Simulation summary

AgInTe2 (space group I-42d); PBE+D3; lowest optical phonon frequency at Γ (imaginary shown as negative) 20.60 1/cm
ZrAl (space group P4/mmm, tetragonal); PET-MAD-S 1.6 (machine-learned potential); lowest optical phonon frequency at Γ (imaginary shown as negative) 257.0 1/cm
In<sub>2</sub>GaAlS<sub>6</sub> (space group P-6m2, hexagonal); MACE-MPA-0+D3(BJ) (machine-learned potential); lowest optical phonon frequency at Γ (imaginary shown as negative) -76.69 1/cm
CdZn<sub>5</sub>Te<sub>6</sub> (space group C222, orthorhombic); DFT-LDA; lowest optical phonon frequency at Γ (imaginary shown as negative) 21.33 1/cm